First-principles data

clean Ru(0001), bis(tert-butylimido)bis(dimethylamido)molybdenum adsorbed, supercell area 1.57 nm², p_gas = 10 Pa by transition-state theory on rev-vdW-DF2//r2SCAN+rVV10 (remark: this method missed its lab check on desorption) → log10 of the equilibrium fractional coverage by the intact molecule, ignoring reactions (250 °C) 0.0
gas-phase silylation reaction SiH₂Cl₂ + SiH₄ → SiH₃SiH₂Cl + HCl by transition-state theory with Eckart tunneling on PBE0-D3(BJ)//ωB97X-D3(BJ) (remark: not checked against measurements) → log10 of the rate constant in cm³ molecule⁻¹ s⁻¹ (100 °C, high-pressure limit) -41.8, log10 of the rate constant in cm³ molecule⁻¹ s⁻¹ (200 °C, high-pressure limit) -35.6, log10 of the rate constant in cm³ molecule⁻¹ s⁻¹ (300 °C, high-pressure limit) -31.5, log10 of the rate constant in cm³ molecule⁻¹ s⁻¹ (400 °C, high-pressure limit) -28.6
AlB2-type lutetium diboride, at the r2SCAN equilibrium geometry by r2SCAN + SOC → product ρλ of resistivity and mean free path (constant mean free path, along a) 10.3 ×10⁻¹⁶ Ω m², product ρλ of resistivity and mean free path (constant mean free path, along c) 12.4 ×10⁻¹⁶ Ω m², product ρλ of resistivity and mean free path (constant mean free path, from the conductivity's mean over directions) 10.9 ×10⁻¹⁶ Ω m²
CoSi2 (Fm-3m), free-standing 1.12 nm thick (111) film, 11 atomic layers, both faces Si-terminated and cut 1.53 Å above the next Si layer by RPBE on rescaled r2SCAN geometries → density of states at the Fermi level 0.449 states/(eV atom)
low-density a-InGaZnO₄ model with ρ = 5.24 g·cm⁻³, Zn atom (neighbours O at 1.99, 2.02, 2.06, 2.07 and 2.19 Å; nearest metal Ga at 2.63 Å), defect-free, melt-quenched sample 5 by r2SCAN (remark: not checked against measurements; a learned potential made the glass) → initial-state Zn 1s binding-energy shift (relative to its element's mean in the defect-free film) -0.04 eV
RuAl (Pm-3m), Ti migration by the vacancy mechanism, on Al's site, paired with a vacancy of Al, rich limits set by the pure elements or spontaneous vacancies, ignoring other compounds by optB86b-vdW on r2SCAN geometries (remark: the same calculation in r2SCAN missed its lab check; the vacancy wasn't relaxed in its final electronic state; diffusion in real samples may be far faster) → activation energy of diffusion with equilibrium vacancies (Ru-rich) 5.71 eV, activation energy of diffusion with equilibrium vacancies (Al-rich) 6.97 eV
H/Ge(110) (H-capped everywhere but the reacting site), band of the antisymmetric Si-H stretch of SiH3 bonded to Si (one mode per cell) at the reacting site after the step Si2H6(g) → Si2H5* + H* (at two bonded surface atoms (bare Ge and bare Ge)), supercell cross-section 1.4 nm² by PBEsol (remark: the product may have lower forms) → mean length of the stretching bonds 1.498 Å
NH* → H* + N* on W(110) by harmonic transition-state theory on r2SCAN+rVV10//rev-vdW-DF2 (remark: the same calculation in rev-vdW-DF2 missed its lab check on barriers) → log10 of the forward rate constant in s⁻¹ (200 °C) 1.3, log10 of the forward rate constant in s⁻¹ (300 °C) 3.4, log10 of the forward rate constant in s⁻¹ (400 °C) 4.9, log10 of the backward rate constant in s⁻¹ (300 °C, per site at unit coverages) -0.6
CH3NH adsorbed on Ni/Si-terminated NiSi(010) (axes b < a < c) by rev-vdW-DF2 → net Bader charge on the adsorbate -0.75 e, work function change on adsorption (one adsorbate per 1.16 nm²) -0.62 eV, highest harmonic wavenumber of the adsorbate 3235 cm-1
the gas-phase dissociative electron attachment e⁻ + SnCl3(NSi2H6) → SnCl3⁻ + NSi2H6 by PBE0-D3(BJ)//ωB97X-D3(BJ) (remark: not checked against measurements) → thermochemical threshold energy at 0 K -0.82 eV
HfBeSi (P6₃/mmc), at the r2SCAN equilibrium geometry by r2SCAN + SOC + Boltzmann transport with a constant mean free path (remark: the same calculation in r2SCAN missed its lab check; a component's sign depends on the scattering that is assumed) → ordinary weak-field Hall coefficient at 295 K (negative if electron-like) (field along a) 38.3 ×10⁻¹⁰ m³/C, ordinary weak-field Hall coefficient at 295 K (negative if electron-like) (field along c) -7.32 ×10⁻¹⁰ m³/C, ordinary weak-field Hall coefficient at 295 K (negative if electron-like) (averaged over directions) 23.1 ×10⁻¹⁰ m³/C
wurtzite AlN (P63mc), Ti on Al's site, charge +1 by r2SCAN → Bader charge of N (mean over 4 atoms 1.9 Å from the defect's centre) -2.12 e, Bader charge of N (one atom 3.0 Å from the defect's centre) -2.40 e, Bader charge of Al (mean over 10 atoms 3.1 Å from the defect's centre) 2.40 e
zinc-blende aluminum arsenide, carbon substituting for arsenic, defect charge -1, concentration 1e20 cm⁻³, carrier-phonon scattering not included by PBEsol (partly with r2SCAN force constants) + T-matrix and Boltzmann transport (remark: the same calculation in r2SCAN missed its lab check on dopants that give free carriers) → lattice thermal conductivity at 300 K (with only the defect's mass change) 47.0 W/(m K)
gas-phase reaction Hf(MeCp)2(CH3)2 + cyclo[NHSiH2NHSiH2] → Hf(cyclo[NSiH2NHSiH2])(MeCp)2(CH3) + CH4, second reactant: a molecular model of a silazane ring of two Si; surface modeled: silicon nitride by transition-state theory with Eckart tunneling on ωB97M-V//ωB97X-D3(BJ) (remark: not checked against measurements; a structure keeps a stray imaginary mode) → log10 of the reaction probability per collision (100 °C, high-pressure limit) -14.2, log10 of the reaction probability per collision (200 °C, high-pressure limit) -12.8, log10 of the reaction probability per collision (300 °C, high-pressure limit) -11.9, log10 of the reaction probability per collision (400 °C, high-pressure limit) -11.2
a-SiO₂ with an OH site density of 4.1 sites/nm², Mo(CO)6 adsorbed on a full inhibitor layer of butanoic acid (bound by nPrCOOH + OH* → C4H7O2* + H2O; 3.4 per nm²), simulation cell cross-section 1.45 nm² by optB88-vdW//r2SCAN+rVV10 (remark: not checked against measurements; one patch of a glass that a learned potential made; the slab has a lower form) → molecular adsorption energy (negative if bound) -0.74 eV
molybdenum phosphide (P6̄m2), freestanding 0.96-nm-diameter nanowire oriented along the [0001] direction, wire stoichiometry Mo₈P₈, 16 atoms in the 1D unit cell, temperature 300 K, axial current flow by r2SCAN (remark: not checked against measurements; magnetic here, unlike the bulk, perhaps spuriously; functionals differ widely on its moments) → ballistic conductance (Fermi level shifted by -0.2 eV) 5.51 G₀, ballistic conductance (Fermi level shifted by -0.1 eV) 4.56 G₀, ballistic conductance (Fermi level shifted by +0.1 eV) 4.19 G₀, ballistic conductance (Fermi level shifted by +0.2 eV) 4.71 G₀